Calculations on the TaNbP2(11-20) surface (space group P-6m2, No. 187) (film thickness 8.3 Å) with DFT (r2SCAN) yield an electron work function of 4.12 eV.